compound  symmetry  system  method  remark  result
monoclinic hafnia  -  V_O-Al_Hf pair, on the O site with 3 Hf neighbours at a mean 2.08 Å, net spin 1 μB at charge +2 and 0 μB at charge +1, in a metastable form at charge +1  DFT-HSE06  from an extrapolated curve; such values missed their lab check  E_rel (q = +2, from the q = +1 geometry) 1.24 eV; Huang–Rhys factor for lattice relaxation after the charge-state change +1 → +2, evaluated in charge state +2 51
reaction Rh(CH2CHCH2)(CO)2* → Rh(CO)2* + CH2CHCH2* on Si-terminated MnP-type RhSi(011) (axes b < a < c) precovered with 7.6 I per nm²  -  1.58 nm² cell  optB88-vdW//rev-vdW-DF2  the same calculation in rev-vdW-DF2 missed its lab check on clean surfaces' barriers; an adsorbed state may be short-lived; the surface itself rearranges; the layer rearranges into a higher form than its reference, and a lower one may exist; only an estimate, as no saddle converged  forward activation barrier from the adsorbed reactant 2.61 eV
theta-aluminum oxide  -  H_i-F_O pair, charge -1, spin 1/2, on the O site with 3 Al at a mean 1.83 Å, about C1 symmetry, nucleus: Al with 4 O at 1.78 to 1.83 Å, 2.61 Å from the atom with the most spin  DFT-HSE06  this charge is never the stable one; the isotropic part lacks core polarization  ²⁷Al isotropic hyperfine coupling constant 183 MHz; axial part b of the aluminum-27 hyperfine interaction (A∥ = A_iso + 2b) 14.9 MHz
HfO2:Gd (Pca2₁, 6.25% cation-site substitution, 1.56% of O sites vacant for charge balance)  -  (111) film at 0% biaxial strain, one quasi-random Hf30Gd2O63 cell, uniform polarization reversal with the polar and spacer layers swapping roles  r2SCAN+rVV10  this method missed its lab check; real films switch at far lower fields  forward intrinsic coercive field (maximum-slope estimate from the switching path) 14.7 MV/cm; backward-switching intrinsic E_c, from the steepest gradient of the energy–polarization path 10.2 MV/cm
GaAs (gallium(III) arsenide)  -  S_As-N_As pair, charge +1, Cs symmetry, atom: the defect's S, with 4 Ga as neighbours  DFT-r2SCAN  the cell may be too small  largest principal self-force constant with all other atoms frozen 7.10 eV/Å²; self-force constant along the middle principal axis with the rest of the lattice frozen 6.59 eV/Å²; on-site force constant along the softest direction (all other atoms fixed) 4.54 eV/Å²
rhombohedral perovskite LAO  -  Si_Al-Ca_La pair, charge 0, atom: O with 1 Si at 1.80 Å, 1 Al at 1.98 Å, 3 La at 2.52 to 2.84 Å and 1 Ca at 2.72 Å, 1.8 Å from the defect  DFT-r2SCAN  -  ground-state partial charge on oxygen from Bader analysis -1.57 e; O Bader charge variation ΔQ with respect to the perfect lattice -0.02 e
β-Ga₂O₃  -  technetium incorporated on the gallium sublattice, charge +1, spin 3/2, on the Ga site with 6 O at a mean 2.00 Å, about Cs symmetry, nucleus: Ga with 4 O at 1.82 to 1.86 Å, 3.38 Å from the atom with the most spin, mean of 2 alike, the lower in isotropic coupling's size of 2 such  DD-PBE0 on HSE06 geometries  the isotropic part lacks core polarization  Fermi contact term for ⁶⁹Ga 9.96 MHz; b(⁶⁹Ga) (axial hf term, A∥ = a + 2b) 1.08 MHz
Si(110), with one H on each top Si atom, after replacing 9.6 H per nm² by I  -  reaction H(surface) + HI(g) → I(surface) + H2(g), 1.25 nm² cell  RPBE//r2SCAN+rVV10  r2SCAN+rVV10 missed its lab check on metals; a rebuilt layer, which a real surface needn't reach  coverage-averaged reaction energy, 0 → this coverage -0.03 eV; coverage-averaged reaction energy, 7.2 nm⁻² → this coverage 0.62 eV
a-In-Ga-O (cation ratio In:Ga = 2:1)  -  O atom (bonded to 3 In and 1 Ga; to 2 In and 1 Ga without the defect; 3.01 Å from the defect) at interstitial H (charge +1; as a hydroxyl; nearest metals Ga at 2.5 Å, In at 2.7 Å, In at 2.8 Å, Ga at 3.1 Å and In at 3.1 Å)  LAK on r2SCAN geometries  such values missed their lab check; a learned potential made the glass; includes a lasting rearrangement of the glass  ¹⁷O quadrupolar coupling constant C_Q 2.60 MHz
Mo  Im-3m  cleavage through a sheet of interstitial N in the (100) plane, 2.52 N per nm² or 1 per 4 primitive cells of the plane, neutral cell, cut between atomic planes 1.58 Å apart  DFT-r2SCAN  r2SCAN probably overstates the clean faces' magnetism  energy per unit area to pull the two half-crystals rigidly apart by 2.2 Å 5.745 J/m²; unrelaxed cleavage energy at full separation 6.749 J/m²
amorphous 4:1:1 indium-gallium-zinc oxide  -  O atom (bonded to 2 In and 1 Ga; to 1 In and 2 Ga without the defect; 3.10 Å from the defect) at interstitial H (charge -1; as H on metal; nearest metals In at 1.8 Å, In at 2.1 Å, Zn at 3.0 Å, In at 3.1 Å and In at 3.4 Å)  DFT-r2SCAN  not checked against measurements; a learned potential made the glass; usually not the lowest form at this charge; without the cell's charged background, about 0.2 eV higher per unit of positive charge; with the core hole its sign may differ  initial-state O 1s core-level shift (CLS) from the mean O binding energy in the defect-free film 0.10 eV; initial-state O 1s core-level binding energy shift relative to the same atom in the defect-free structure 0.17 eV
interstitial hydrogen in amorphous indium tin oxide (In:Sn = 1:1)  -  mean over sites  DFT-HSE06  a learned potential made the glass; not checked against measurements; some of its traps are shallow in r2SCAN, and may ionise in a larger cell  relative energy of OH beside two trapped electrons with respect to the hydride (q = -1) -1.15 eV